Simulation summary

| crystal | symmetry | case | method | remark | result |
|---|---|---|---|---|---|
| Al$_{2}$SiO$_{5}$ with an amorphous structure | - | one He atom, diffusion-path bottleneck for a single cell, surrounding ring of 2 Al, 3 Si and 5 O, nearest atom of the undisturbed glass 1.67 Å from the centre, closest gas–glass pair He–O at 2.08 Å, evaluated at the transition state | r2SCAN+rVV10 | a learned potential made the glass | QTAIM charge of He -0.04 e; maximum displacement magnitude among the glass matrix atoms 0.40 Å; E$_{strain}$ (glass) 0.27 eV |
| α-cristobalite SiO$_{2}$(101) with a single-silanol density of 4.9 nm⁻² | - | band of the bend of OH bonded to Si (mixed with the Si-O stretch of OH bonded to Si; the lower in wavenumber of 2 such; one mode per cell) at the reacting site before the step O-H* + HfCl4 → O-HfCl3* + HCl, cell covering 1.6 square nanometres | r2SCAN+rVV10 | not checked against measurements | IR intensity per cell from the dynamic dipole normal to the surface 3.5 km/mol |
| gas-phase ion-pair formation e⁻ + SiCl2(PMe3) → SiCl2⁻ + PMe3⁺ + e⁻ | - | - | PBE0-D3(BJ)//ωB97X-D3(BJ) | not checked against measurements | E$_{th}$ (thermochemical, 0 K) 7.57 eV |
| reaction IrF* → Ir* + F* on Ir(211) precovered with 5.5 F per nm² | - | 1.09 nm² of surface per periodic cell | harmonic transition-state theory on r2SCAN+rVV10//rev-vdW-DF2 | the same calculation in rev-vdW-DF2 missed its lab check on clean surfaces' barriers; the barrier may be too high, as the path starts above the reactants' lowest state; may be too fast, as any rise to the separated fragments isn't counted | log10 k$_{f}$(200 °C) in s⁻¹ -0.7; log10 k$_{f}$(300 °C) in s⁻¹ 1.5; log10 k$_{f}$(400 °C) in s⁻¹ 3.1 |
| OH-terminated amorphous Al$_{2}$O$_{3}$ (7.2 OH nm⁻²) | - | reaction [C6H5N]H* + AlMe2(OiPr) → [C6H5N]AlMe(OiPr)* + CH4 (AlMe2(OiPr) = isopropoxodimethylaluminium) at a full inhibitor layer of aniline (bound by aniline + OH* → C6H6N* + H2O; 4.5 per nm²), less one molecule per cell,, cell footprint 1.11 nm², gas pressure set to 10 Pa | transition-state theory on r2SCAN+rVV10 | not checked against measurements; one patch of a glass that a learned potential made; the slab has a lower form; with estimated vibrations | log10 of the site-normalized net reaction rate in s⁻¹ at 150 °C, with competing channels neglected -5.8; log10 of the site-normalized net reaction rate in s⁻¹ at 250 °C, with competing channels neglected -5.8; log10 of the site-normalized net reaction rate in s⁻¹ at 350 °C, with competing channels neglected -5.8 |
| reduced-density amorphous InGaZnO$_{4}$ (ρ = 4.75 g cm⁻³) | - | O atom (bonded to 1 Ga and 3 Zn; 3.79 Å from the defect) at interstitial H (charge +1; as a hydroxyl; nearest metals In at 2.6 Å, In at 2.6 Å, Zn at 2.8 Å, In at 2.8 Å and Zn at 3.0 Å) | LAK on r2SCAN geometries | such values missed their lab check; a learned potential made the glass | ¹⁷O quadrupole coupling constant (C_Q) 1.21 MHz |
| ZrO$_{2}$ with an amorphous structure | - | reaction Zr-O + HCl → Zr-Cl + H-O of one molecule with one Zr-O bond, before the molecule arrives, at one 2 Å bond selected for its low-energy transition state, attacked Zr coordinated to 6 O, leaving O to 2 Zr at 146° to that bond | r2SCAN+rVV10 | a learned potential made the glass | net atomic charge on the attacked Zr (Bader) 2.64 e; q$_{Bader}$(leaving O) -1.28 e |
| gas-phase dissociation Ni(acac)2⁻ → Ni(acac) + acac⁻ | - | acac: acetylacetonato | ωB97M-V//ωB97X-D3(BJ) | not checked against measurements; the double hybrid and the other functionals disagree | 0 K dissociation energy 1.97 eV |
| clean TiN(100) | - | reaction TiCl4 → TiCl3* + Cl* at a full inhibitor layer of bis(dimethylamino)dimethylsilane (bound by SiMe2(NMe2)2 → SiC4H12N* + C2H6N*; 1.1 per nm²), less one molecule per cell,, cell footprint 1.78 nm², gas pressure set to 10 Pa | transition-state theory on r2SCAN+rVV10 | not checked against measurements; its electronic state is in doubt; with estimated vibrations | Arrhenius activation energy of the reaction from the adsorbed state at 250 °C 1.23 eV; log10 of the first-order pre-exponential factor for reaction of the adsorbed species in s⁻¹ at 250 °C 13.1; log10 of the rate constant from the adsorbed state in s⁻¹ at 250 °C 1.3; log10 of the reverse rate constant in s⁻¹ at 250 °C 9.6; log10 of the forward rate per site in s⁻¹ at 250 °C, ignoring the reverse reaction 1.3 |
| the aqueous conversion of [Ce(OH)4(H2O)2] (distorted octahedral, singlet) to [Ce(OH)4(H2O)] (trigonal bipyramidal, singlet) | - | balanced by liquid water | PBE0-D3(BJ)/SMD//B3LYP-D4 with no outer waters | not checked against measurements | standard Gibbs energy change at 25 °C 3.6 kJ/mol |
| Si$_{52}$N$_{56}$H$_{16}$ model of Si-rich a-SiN:H with 13% hydrogen content | - | reaction Si-N + H2O → Si-OH + H-N of one molecule with one Si-N bond, at one 1.81 Å bond picked for a low product, with the attacked Si bonded to 1 H, 2 N and 1 Si, and the leaving N to 3 Si at angles of 107° and 133° to the bond | transition-state theory on r2SCAN+rVV10 | not checked against measurements; the glass is a bond-switching model; may be several orders of magnitude too high; no tunnelling or back reaction | log10 rate coefficient (s⁻¹, molecule already at the bond, 25 °C) -4.2 |
| gas-phase reaction Ru(hfac)3 → Ru(hfac)2 + hfac | - | hfac: hexafluoroacetylacetonato | a collision-limit estimate on ωB97M-V//PBE0-D3(BJ) | not checked against measurements | upper limit of log10 k∞ (k∞ in s⁻¹) at 200 °C -14.5; upper limit of log10 k∞ (k∞ in s⁻¹) at 300 °C -8.1; upper limit of log10 k∞ (k∞ in s⁻¹) at 400 °C -3.7 |
| protolytic elimination of CH$_{3}$CHCH$_{2}$ from Ir(CH$_{2}$CHCH$_{2}$)(CO)$_{3}$ + CH$_{3}$OH to form Ir(CH$_{3}$O)(CO)$_{3}$ in the gas phase | - | - | ωB97M-V//ωB97X-D3(BJ) | this method missed its lab check on activation energies | ΔH‡(298 K) relative to separated reactants on the singlet surface 83.3 kJ/mol |
| 4H-carborundum | P6$_{3}$mc, hexagonal | pair made of silicon-site aluminum and a carbon monovacancy (Al$_{\mathrm{Si}}$–V$_{\mathrm{C}}$), 4H polytype, charge 0, spin 1/2, on the hexagonal site of C and the quasi-cubic site of Si, about Cs symmetry, nucleus: Si with 4 C at 1.88 to 1.89 Å, 3.04 Å from the atom with the most spin, mean of 2 alike | DD-PBE0 on HSE06 geometries | the isotropic part lacks core polarization | A$_{iso}$(²⁹Si) -21.8 MHz; ²⁹Si anisotropic hyperfine parameter b (with A∥ = a + 2b) -1.88 MHz |
| CsCl-type LaTl | - | crystal structure from r2SCAN | PBEsol + Boltzmann transport with a constant mean free path | not checked against measurements | [ρ(B) − ρ(0)]/ρ(0) (orbital, B ⊥ J, mean of three axes, Bλ = 100 T nm) 1.1 %; [ρ(B) − ρ(0)]/ρ(0) (orbital, B ⊥ J, mean of three axes, Bλ = 1000 T nm) 41 %; orbital Δρ$_{∥}$/ρ$_{0}$ averaged over three axes at Bℓ = 100 T·nm 0.51 %; orbital Δρ$_{∥}$/ρ$_{0}$ averaged over three axes at Bℓ = 1000 T·nm 15 % |
| amorphous In-Ga-Zn oxide (In:Ga:Zn = 1:3:2) | - | In atom (neighbours O at 2.08, 2.11, 2.11, 2.14, 2.26 and 2.27 Å; nearest metal Ga at 3.08 Å; 5.13 Å from the defect) at an O vacancy holding one H (charge 0; as H on metal; the missing O was bonded to 1 In, 1 Ga and 1 Zn; nearest metals Zn at 1.8 Å, Ga at 1.8 Å, In at 2.5 Å, Ga at 3.1 Å and Zn at 3.2 Å) | r2SCAN | a learned potential made the glass; this form is never the stable one in HSE06 | N$_{s}$↑ − N$_{s}$↓ in the atom's PAW sphere 0.003 electrons; p-orbital spin population in the atom's PAW sphere 0.002 electrons; spin-up minus spin-down d occupation in the atom's PAW sphere 0.002 electrons |
| bare Si(100) slab with p(2×2) dimer buckling | - | surface Si atom (bonded to 3 Si, and to N of the adsorbate; 0.4 Å below the adsorbate-free surface's top heavy atom; one of 2 alike) beside intact adsorbed ZrCp(NMe2)3, at a coverage of 0.85/nm² | r2SCAN+rVV10 | partly dissociated, with a bond stretched by over 18% | Si-Si bond length (min) 2.34 Å; max. Si-Si bond distance 2.37 Å; distance from surface Si to the bonded N atom of the adsorbate 1.87 Å |
| amorphous oxide of In and Zn in the atomic ratio 1:3 | - | O atom (neighbours Zn at 1.96 Å (which has 4 O), Zn at 2.05 Å (4 O), In at 2.07 Å (5 O), Zn at 2.36 Å (5 O), Zn at 2.44 Å (5 O)), defect-free, melt-quenched sample 2 | LAK ΔSCF on r2SCAN geometries | not checked against measurements; a learned potential made the glass | XPS chemical shift ΔE$_{b}$ of the O 1s level relative to its mean in the defect-free film 0.06 eV |
| amorphous oxide of In and Ga in the atomic ratio 1:2 | - | In atom (bonded to 5 O at 2.01 to 2.26 Å), defect-free, melt-quenched sample 2 | LAK on r2SCAN geometries | such values missed their lab check, which had only other elements; a learned potential made the glass | C_Q(¹¹⁵In) -406 MHz |
| aqueous [Mn(C2H7NO)(H2O)4]²⁺ | - | octahedral, sextet, ligand bound by 1 alcohol OH and 1 amine N, protonated at coordinated alcohol O; ligand, in any protonation state: ethanolamine | B3LYP-D4/C-PCM with no outer waters | - | bond length d(Mn–N) to the amine donor 2.236 Å; bond length from Mn to the ligand's alcohol OH 2.249 Å; d$_{min}$(Mn–OH2) 2.210 Å; longest Mn–O(H2O) bond 2.232 Å |
| monoclinic W$_{2}$NiP$_{3}$ | C2/m, monoclinic | r2SCAN-relaxed structure, b < c < a | r2SCAN+SOC + Boltzmann transport with a constant mean free path | not checked against measurements | [ρ(B) − ρ(0)]/ρ(0) (orbital, B ⊥ J, mean of three axes, Bλ = 100 T nm) 1.9 %; [ρ(B) − ρ(0)]/ρ(0) (orbital, B ⊥ J, mean of three axes, Bλ = 1000 T nm) 64 %; orbital Δρ$_{∥}$/ρ$_{0}$ averaged over three axes at Bℓ = 100 T·nm 1.2 %; orbital Δρ$_{∥}$/ρ$_{0}$ averaged over three axes at Bℓ = 1000 T·nm 30 % |
| gas-phase dissociative electron attachment e⁻ + Ti(NMe2)(OH)2 → Ti(OH)2 + NMe2⁻ | - | - | PBE0-D3(BJ)//ωB97X-D3(BJ) | not checked against measurements | E$_{th}$ (thermochemical, 0 K) 3.03 eV |
| clean Ru(0001) surface | - | O atom (bonded to C, and to Ru of the surface; one of 3 alike) of intact adsorbed tricarbonyl(2,3-dimethylbutadiene)ruthenium, at a coverage of 0.99/nm² | r2SCAN+rVV10 | at best metastable, as a reacted form is lower | interatomic distance between bonded O and C atoms 1.25 Å; O–Ru bond length to the surface 2.13 Å; height h above the top non-H atom of the adsorbate-free slab 2.1 Å |
| short-circuited Mo(110)/Hf$_{0.5}$Zr$_{0.5}$O$_{2}$(001)/Mo(110) capacitor with a polar Pca2_1 film | - | 8 cation planes thick, ordered alloy, bcc Mo strained to fit the film, abrupt single-domain model, polarization counted from cubic fluorite, polarized from bottom to top, with one O vacancy between cation planes 7 and 8 from the bottom, on a site that is fourfold in the bulk, one per 79 Å², neutral cell, planes counted from the interface that the polarization points away from | r2SCAN+rVV10 | not checked against measurements | defect-induced band-edge shift in cation plane 1 (referenced to E$_{F}$) 0.01 eV; defect-induced band-edge shift in cation plane 2 (referenced to E$_{F}$) 0.02 eV; defect-induced band-edge shift in cation plane 3 (referenced to E$_{F}$) 0.03 eV; defect-induced band-edge shift in cation plane 4 (referenced to E$_{F}$) 0.04 eV; defect-induced band-edge shift in cation plane 5 (referenced to E$_{F}$) 0.05 eV; defect-induced band-edge shift in cation plane 6 (referenced to E$_{F}$) 0.05 eV |